Calculated properties

r2SCAN+rVV10//rev-vdW-DF2 run on reaction NiCp2(g) + 1/3 (CH3)2NNH2(g) → Ni(s) + 2 CpH(g) + 2/3 HCN(g) (remark: this method missed its lab check, putting depositions too far uphill) finished: electronic reaction energy = 0.60 eV, reaction free energy with each gas at 1 bar (200 °C) = -0.51 eV, reaction free energy with each gas at 1 bar (300 °C) = -0.72 eV, reaction free energy with each gas at 1 bar (400 °C) = -0.92 eV
optB88-vdW//rev-vdW-DF2 run on reaction Ir(hfac)(CO)2(g) + BH3(g) → Ir(s) + BH2OC(CF3)(CHC(CF3)(O))(g) + 2 CO(g) + 1/2 H2(g), hfac: hexafluoroacetylacetonate (remark: this method missed its lab check, putting depositions too far uphill) finished: electronic reaction energy = -0.37 eV, reaction free energy with each gas at 1 bar (200 °C) = -1.42 eV, reaction free energy with each gas at 1 bar (300 °C) = -1.62 eV, reaction free energy with each gas at 1 bar (400 °C) = -1.82 eV
RPBE//rev-vdW-DF2 run on the reaction TiF4(g) + 7/2 SiCl4(g) + 15/2 H2(g) → TiSi2(s) + SiHF3(g) + 1/2 SiF2(g) + 14 HCl(g) (remark: this method missed its lab check, putting depositions too far uphill) finished: electronic reaction energy = 9.78 eV, reaction free energy with each gas at 1 bar (200 °C) = 6.96 eV, reaction free energy with each gas at 1 bar (300 °C) = 6.36 eV, reaction free energy with each gas at 1 bar (400 °C) = 5.77 eV
r2SCAN+rVV10//rev-vdW-DF2 run on reaction WO2Cl2(g) + 2 H2(g) + 2/3 NH3(g) → W(s) + 1/3 N2(g) + 2 HCl(g) + 2 H2O(g) (remark: this method missed its lab check, putting depositions too far uphill) finished: electronic reaction energy = 1.22 eV, reaction free energy with each gas at 1 bar (200 °C) = 0.87 eV, reaction free energy with each gas at 1 bar (300 °C) = 0.77 eV, reaction free energy with each gas at 1 bar (400 °C) = 0.66 eV
RPBE//rev-vdW-DF2 run on reaction Mo(N(CH3)2)4(g) + 32/13 BH3(g) → Mo(s) + 32/13 BH2N(CH3)2(g) + 8/13 HN(CH3)2(g) + 6/13 N2(g) + 24/13 CH4(g) (remark: this method missed its lab check, putting depositions too far uphill) finished: electronic reaction energy = -7.08 eV, reaction free energy with each gas at 1 bar (200 °C) = -8.10 eV, reaction free energy with each gas at 1 bar (300 °C) = -8.35 eV, reaction free energy with each gas at 1 bar (400 °C) = -8.59 eV
rev-vdW-DF2 run on PtF6 (g) + 3 N2H4 (g) = Pt (s) + 3 NHNH (g) + 6 HF (g) (remark: this method missed its lab check, putting depositions too far uphill) finished: electronic reaction energy = -4.53 eV, reaction free energy with each gas at 1 bar (200 °C) = -8.35 eV, reaction free energy with each gas at 1 bar (300 °C) = -9.05 eV, reaction free energy with each gas at 1 bar (400 °C) = -9.75 eV
r2SCAN+rVV10//rev-vdW-DF2 run on reaction Ni(iPr-amd)2(g) + 2 SiH3N(CH3)2(g) → NiSi2(s) + 7 C2H4(g) + 6 HCN(g) + 9 H2(g), iPr-amd: N,N'-diisopropylacetamidinate (remark: this method missed its lab check, putting depositions too far uphill) finished: electronic reaction energy = 17.84 eV, reaction free energy with each gas at 1 bar (200 °C) = 2.26 eV, reaction free energy with each gas at 1 bar (300 °C) = -0.47 eV, reaction free energy with each gas at 1 bar (400 °C) = -3.20 eV
r2SCAN+rVV10//rev-vdW-DF2 run on reaction 5 MoOCl4(g) + 4 Si2Cl6(g) + 17 H2(g) → Mo5Si3(s) + 5 SiCl4(g) + 24 HCl(g) + 5 H2O(g) (remark: this method missed its lab check, putting depositions too far uphill) finished: electronic reaction energy = 2.66 eV, reaction free energy with each gas at 1 bar (200 °C) = -2.41 eV, reaction free energy with each gas at 1 bar (300 °C) = -3.63 eV, reaction free energy with each gas at 1 bar (400 °C) = -4.80 eV